{"formula": "unsupported 7-cation-layer slab model of the rutile (P42/mnm) SnO₂ (001) surface", "case": "adsorbate-free", "xc": "HSE06 on r2SCAN+rVV10 geometries", "remark": "not checked against measurements; the k-mesh can miss a band edge", "IP (average of both sides) [eV]": 7.47, "electron affinity averaged over both surfaces [eV]": 5.21, "calculated energy band gap (counting any surface states) [eV]": 2.26}
{"formula": "vacuum-separated ZrO₂ (001) slab containing 2 cation planes and constructed from the tetragonal structure (space group P42/nmc)", "case": "2 oxygen per 26 Å² of each face exchanged for 2 fluorine apiece, indices for lattice parameters 3.6, 3.6 and 5.2 Å", "xc": "HSE06 on r2SCAN+rVV10 geometries", "remark": "not checked against measurements; the film left that phase as it relaxed, and what it became depends on the search; the k-mesh can miss a band edge", "IP (average of both sides) [eV]": 8.94, "electron affinity averaged over both surfaces [eV]": 3.00, "calculated energy band gap (counting any surface states) [eV]": 5.94}
{"formula": "freestanding (010)-oriented Hf₀.₅Zr₀.₅O₂ thin film 8 cation layers thick, cut from the ferroelectric orthorhombic Pca2_1 phase", "case": "c-axis polarization, plane-by-plane Hf/Zr alternation, top and bottom each with 2 × (2 F in place of one O) per 27 Å² cell", "xc": "one-shot HSE06 on r2SCAN+rVV10 orbitals and geometries", "remark": "not checked against measurements; the k-mesh can miss a band edge", "IP (average of both sides) [eV]": 8.47, "electron affinity averaged over both surfaces [eV]": 2.78, "calculated energy band gap (counting any surface states) [eV]": 5.69}
{"formula": "unsupported (100) nanosheet of 6 cation layers taken from cubic rock-salt ZnO (Fm-3m)", "case": "adsorbate-free", "xc": "one-shot HSE06 on r2SCAN+rVV10 orbitals and geometries", "remark": "not checked against measurements; the k-mesh can miss a band edge", "IP (average of both sides) [eV]": 6.19, "electron affinity averaged over both surfaces [eV]": 3.65, "calculated energy band gap (counting any surface states) [eV]": 2.54}
{"formula": "(110) slab in vacuum with 4 cation layers cleaved from bulk α-PbO₂-type GeO₂ (space group Pbcn)", "case": "indices in the a, b, c = 4.3, 5.3, 4.8 Å setting, adsorbate-free", "xc": "r2SCAN+rVV10", "remark": "the same calculation in HSE06 missed its lab check; the k-mesh can miss a band edge", "ionization energy (IE) from the bulk VBM to the mean vacuum level of the two faces [eV]": 8.30}
{"formula": "vacuum-separated HfO₂ (110) slab containing 6 cation planes and constructed from the tetragonal structure (space group P42/nmc)", "case": "O exchanged for NH on both surfaces at 2 per 26 Å² each, indexed to lattice parameters 3.6, 3.6 and 5.2 Å", "xc": "HSE06 on r2SCAN+rVV10 geometries", "remark": "this method missed its lab check; it may have no barrier to the lower form; sensitive to the arrangement of H; only metastable; the k-mesh can miss a band edge", "ionization energy (IE) from the bulk VBM to the mean vacuum level of the two faces [eV]": 7.26}
{"formula": "free-standing wurtzite (P6_3mc) GaN(101̄0) slab with 6 cation layers", "case": "2 by 1 cell, each surface having taken up 5 H₂O for every 33 Å²", "xc": "r2SCAN+rVV10", "remark": "not checked against measurements; some molecules are loosely bound and turn easily; sensitive to the arrangement of H; the k-mesh can miss a band edge", "IP (average of both sides) [eV]": 7.04, "electron affinity averaged over both surfaces [eV]": 4.47, "calculated energy band gap (counting any surface states) [eV]": 2.58}
{"formula": "4-cation-layer unsupported (101) slab of anatase TiO₂ (space group I41/amd)", "case": "2 by 1 cell, each surface having taken up 4 H₂O for every 39 Å²", "xc": "r2SCAN+rVV10", "remark": "the same calculation in HSE06 missed its lab check; some molecules are loosely bound and turn easily; sensitive to the arrangement of H; the k-mesh can miss a band edge", "ionization energy (IE) from the bulk VBM to the mean vacuum level of the two faces [eV]": 7.61}